crystal  space group  case  method  result
TlGeCl₃  R3m  -  r2SCAN+rVV10  volume 30 Å³ per atom
Ca₁₂Te₄O₂₅  P1  -  r²SCAN  bulk modulus 106 GPa
Cr₃B₂  Cmmm  -  r²SCAN  formation energy -0.3 eV per atom
NiRu  Pmmn  (012) surface plane  r²SCAN  work function 5.0 eV